Calculated properties

We ran RPBE + transition-state theory with r2SCAN vibrations on molybdenum disilicide (space group I4/mmm) (0.2 at.% excess Si) (remark: the same calculation in r2SCAN missed its lab check on diffusion in compounds; may not be converged with the cell's size; a lower path may exist) and found that its activation energy for net-transport (non-tracer) diffusion of Si along the c axis at 300 °C is 4.28 eV, its log₁₀(D_c / cm² s⁻¹) for net Si transport at 100 °C (non-tracer) is -56.7, its log₁₀(D_c / cm² s⁻¹) for net Si transport at 300 °C (non-tracer) is -36.5 and its log₁₀(D_c / cm² s⁻¹) for net Si transport at 400 °C (non-tracer) is -30.9.